Computed values

* CH3 adsorbed on Ni-terminated δ-Ni2Si(100) (axes b < a < c) precovered with 22.9 Ni per nm², 1.05 nm² cell: RPBE//rev-vdW-DF2 (remark: the same calculation in rev-vdW-DF2 missed its lab check on clean surfaces) chemisorption or physisorption energy (negative if bound) -1.86 eV, adsorption energy difference from the bare surface (positive if weaker) -0.22 eV
* B2H6 adsorbed on bare GaAs(110), coverage 0.74 per nm², intact: ωB97M-V//r²SCAN+rVV10 (remark: the same calculation in r2SCAN+rVV10 missed its lab check) E$_{slab}$+ads − E$_{slab}$ − E$_{ads}$,free -0.37 eV
* Ir(CH2CHCH2)(CO)3 adsorbed on Ir(111) precovered with 3.1 CH2CHCH2 per nm², 1.61 nm² cell: r²SCAN+rVV10//rev-vdW-DF2 (remark: the same calculation in rev-vdW-DF2 missed its lab check on clean surfaces; a bond is so stretched that an adsorbate may be little more than its pieces; a ligand is bound by another atom than usual) chemisorption or physisorption energy (negative if bound) -3.74 eV
* Si$_{3}$H$_{8}$* on Mo$_{3}$Si(110) (Si-terminated) with 7.4 Br per nm² pre-adsorbed, 1.35 nm² cell: optB88-vdW//rev-vdW-DF2 (remark: the same calculation in rev-vdW-DF2 missed its lab check on clean surfaces; it may split as it lands) chemisorption or physisorption energy (negative if bound) -0.53 eV
* atomically adsorbed chlorine on Nb-covered NbSi$_{2}$(10$\bar{1}$2) (Si-terminated, initial Nb coverage 16.9 per nm²), 1.53 nm² cell: rev-vdW-DF2 (remark: this method missed its lab check on clean surfaces; the surface itself rearranges; the layer rearranges into a lower form than its reference; an adsorbed state may be short-lived; the layer is metastable) chemisorption or physisorption energy (negative if bound) -4.99 eV, adsorption energy difference from the bare surface (positive if weaker) -1.26 eV
* SiH$_{3}$N(CH$_{3}$)$_{2}$ adsorbed on Si-terminated CoSi$_{2}$(111) precovered with 1.3 iPr-amd per nm², 1.49 nm² cell, iPr-amd: N,N'-diisopropylacetamidinate: RPBE//rev-vdW-DF2 (remark: the same calculation in rev-vdW-DF2 missed its lab check on clean surfaces; it may split as it lands) chemisorption or physisorption energy (negative if bound) 1.79 eV
* Sc(MeCp)3 adsorbed on Al/Sc-terminated Al3Sc(111) precovered with 2.0 (MeCp) per nm², 2.03 nm² cell: optB88-vdW//rev-vdW-DF2 (remark: the same calculation in rev-vdW-DF2 missed its lab check on clean surfaces; the surface itself rearranges) chemisorption or physisorption energy (negative if bound) -1.34 eV, adsorption energy difference from the bare surface (positive if weaker) 0.37 eV
* Ru(cymene)(tmm) adsorbed on Ru(0001) precovered with 5.0 O per nm², 1.59 nm² cell, cymene: p-cymene, tmm: trimethylenemethane: r²SCAN+rVV10//rev-vdW-DF2 (remark: the same calculation in rev-vdW-DF2 missed its lab check on clean surfaces) chemisorption or physisorption energy (negative if bound) -1.89 eV, adsorption energy difference from the bare surface (positive if weaker) 0.39 eV
* adsorbed Al(CH$_{3}$)$_{3}$ on Mo(110) with preadsorbed (CH$_{3}$)$_{3}$CN at 2.9 per nm², 1.75 nm² cell: r²SCAN+rVV10//rev-vdW-DF2 (remark: the same calculation in rev-vdW-DF2 missed its lab check on clean surfaces; an adsorbed state may be short-lived) chemisorption or physisorption energy (negative if bound) -1.05 eV
* HfCp(NMe2)3 adsorbed on bare Al(111), coverage 0.91 per nm², intact: rev-vdW-DF2 (remark: the same calculation in r2SCAN+rVV10 missed its lab check) E$_{slab}$+ads − E$_{slab}$ − E$_{ads}$,free -0.93 eV
* Rh(CH2CHCH2)(CO)2 adsorbed on Rh(111) precovered with 6.0 NH per nm², 1.01 nm² cell: RPBE//rev-vdW-DF2 (remark: the same calculation in rev-vdW-DF2 missed its lab check on clean surfaces; the layer rearranges into a higher form than its reference, and a lower one may exist) chemisorption or physisorption energy (negative if bound) -0.45 eV, adsorption energy difference from the bare surface (positive if weaker) 1.17 eV
* C$_{2}$H$_{4}$ on the chlorinated ($\bar{1}$11) surface of monoclinic HfO$_{2}$, carrying 2.3 terminal and 6.9 bridging Cl per nm², coverage 0.76 per nm², intact: RPBE-D3//r²SCAN+rVV10 (remark: not checked against measurements) E$_{slab}$+ads − E$_{slab}$ − E$_{ads}$,free -0.26 eV
* SiH2I2 adsorbed on Si-terminated C54-TiSi2(111) precovered with 10.3 CH3 per nm², 1.36 nm² cell: RPBE//rev-vdW-DF2 (remark: the same calculation in rev-vdW-DF2 missed its lab check on clean surfaces; the surface itself rearranges; the layer rearranges into a lower form than its reference; the layer has a lower arrangement that the search missed; may include a further rebuilding of the surface) chemisorption or physisorption energy (negative if bound) 0.24 eV
* C$_{2}$H$_{4}$ on the fluorinated rutile SnO$_{2}$(110) surface carrying 4.7 terminal and 4.7 bridging F atoms per nm², coverage 0.78 per nm², intact: RPBE-D3//r²SCAN+rVV10 (remark: not checked against measurements; depends on the slab's thickness) E$_{slab}$+ads − E$_{slab}$ − E$_{ads}$,free -0.40 eV
* InMe3 adsorbed on β-Si3N4(0001) with 6.0 Si-H and 6.0 NH per nm², coverage 0.67 per nm², intact: ωB97M-V//r²SCAN+rVV10 (remark: not checked against measurements) E$_{slab}$+ads − E$_{slab}$ − E$_{ads}$,free -0.92 eV
* WO$_{2}$F on Si-terminated tetragonal WSi$_{2}$(112) in the presence of preadsorbed oxygen (4.8 × 10¹⁴ atoms/cm²), 1.24 nm² cell: optB88-vdW//rev-vdW-DF2 (remark: the same calculation in rev-vdW-DF2 missed its lab check on clean surfaces; the surface itself rearranges) chemisorption or physisorption energy (negative if bound) -4.44 eV, adsorption energy difference from the bare surface (positive if weaker) 0.10 eV